{"formula": "LaMnAsTe", "sg": "I-4m2", "xc": "r²SCAN+rVV10", "compression modulus [GPa]": 59}
{"formula": "CdTiN2", "sg": "Pna21, no. 33", "xc": "r2SCAN", "compression modulus [GPa]": 150}
{"formula": "Nb12Mn3Fe", "sg": "Fm-3, no. 202", "xc": "PBEsol", "compression modulus [GPa]": 178}
{"formula": "CoFe3In3SnO12", "sg": "P63mc, no. 186", "xc": "r²SCAN+U", "compression modulus [GPa]": 177}
{"formula": "ZrNbN2", "sg": "R-3m, no. 166", "xc": "r2SCAN", "compression modulus [GPa]": 291}
{"formula": "TlCu3Ti2Se5", "sg": "Cmcm, no. 63", "xc": "r2SCAN", "compression modulus [GPa]": 62}
{"formula": "Bi2Mn2O3S2", "sg": "I4/mmm", "xc": "r²SCAN+rVV10", "compression modulus [GPa]": 97}
{"formula": "Sc2Fe3Co", "sg": "P4332", "xc": "r2SCAN", "compression modulus [GPa]": 127}
{"formula": "MnCrBO4", "sg": "Pnma, no. 62", "xc": "r²SCAN+U", "compression modulus [GPa]": 171}
{"formula": "Zr2ReB3", "sg": "Cmcm, no. 63", "xc": "r2SCAN", "compression modulus [GPa]": 248}
{"formula": "Fe3Cr2O6", "sg": "P-1, no. 2", "xc": "r²SCAN+U", "compression modulus [GPa]": 149}
{"formula": "FeCN3H6S2", "sg": "P21/c, no. 14", "xc": "r²SCAN+rVV10", "compression modulus [GPa]": 20}